Simulation summary

SnSe₂ (space group Pmc2₁), temperature: 300, bands: hse06, carriers: electrons, doping: 19; r2SCAN's bands fitted to HSE06's (with spin-orbit coupling); band gap of the bands used, in HSE06 with spin-orbit coupling 1.37 eV
MgLi₄SeS₂ (space group R3̄m), temperature: 300, bands: hse06, carriers: holes, doping: 19; r2SCAN's bands fitted to HSE06's (with spin-orbit coupling); band gap of the bands used, in HSE06 with spin-orbit coupling 4.06 eV
mullite-type Al₄Bi₂O₉, temperature: 300, bands: hse06, carriers: holes, doping: 19; r2SCAN's bands fitted to HSE06's (with spin-orbit coupling); band gap of the bands used, in HSE06 with spin-orbit coupling 3.90 eV
Ga₄As₃SCl (space group Pmn2₁), temperature: 300, bands: hse06, carriers: electrons, doping: 19; r2SCAN's bands fitted to HSE06's (with spin-orbit coupling); band gap of the bands used, in HSE06 with spin-orbit coupling 1.48 eV
BiYBr₆ (space group R3), temperature: 300, bands: hse06, carriers: holes, doping: 19; r2SCAN's bands fitted to HSE06's (with spin-orbit coupling); band gap of the bands used, in HSE06 with spin-orbit coupling 3.31 eV
Be₂ZnS₃ (space group Cc); r2SCAN's bands fitted to HSE06's (with spin-orbit coupling); band gap of the bands used, in HSE06 with spin-orbit coupling 4.08 eV
MgLi₆O₄ (space group R3̄m), temperature: 300, bands: hse06, carriers: holes, doping: 19; r2SCAN's bands fitted to HSE06's (with spin-orbit coupling); band gap of the bands used, in HSE06 with spin-orbit coupling 6.87 eV
Ga₂InAsTe₃ (space group Cm), temperature: 300, bands: hse06, carriers: holes, doping: 19; r2SCAN's bands fitted to HSE06's (with spin-orbit coupling); band gap of the bands used, in HSE06 with spin-orbit coupling 1.11 eV
TaHS₂ (space group P6₃/mmc), temperature: 300, bands: hse06, carriers: holes, doping: 19; r2SCAN's bands fitted to HSE06's (with spin-orbit coupling); band gap of the bands used, in HSE06 with spin-orbit coupling 2.67 eV
GeP₂ (space group Pmc2₁), temperature: 300, bands: hse06, carriers: holes, doping: 19; r2SCAN's bands fitted to HSE06's (with spin-orbit coupling); band gap of the bands used, in HSE06 with spin-orbit coupling 2.00 eV
Mg₂GeO₄ (space group Imma), temperature: 300, bands: hse06, carriers: electrons, doping: 19; r2SCAN's bands fitted to HSE06's (with spin-orbit coupling); band gap of the bands used, in HSE06 with spin-orbit coupling 4.97 eV
LaAlH6 (space group R-3), temperature: 300, bands: hse06, carriers: holes, doping: 19; r2SCAN's bands fitted to HSE06's (with spin-orbit coupling); band gap of the bands used, in HSE06 with spin-orbit coupling 3.44 eV
PdTaCu₃Te₄ (space group P4̄3m), temperature: 300, bands: hse06, carriers: holes, doping: 19; r2SCAN's bands fitted to HSE06's (with spin-orbit coupling); band gap of the bands used, in HSE06 with spin-orbit coupling 1.45 eV
Pd₂BrCl₃ (space group P1), temperature: 300, bands: hse06, carriers: holes, doping: 19; r2SCAN's bands fitted to HSE06's (with spin-orbit coupling); band gap of the bands used, in HSE06 with spin-orbit coupling 1.86 eV
SnTiBa₂O₆ (space group Fm3̄m), temperature: 600, bands: hse06, carriers: electrons, doping: 21; r2SCAN's bands fitted to HSE06's (with spin-orbit coupling); band gap of the bands used, in HSE06 with spin-orbit coupling 4.48 eV
K6MgO4 (space group P63mc); r2SCAN's bands fitted to HSE06's (with spin-orbit coupling); band gap of the bands used, in HSE06 with spin-orbit coupling 3.15 eV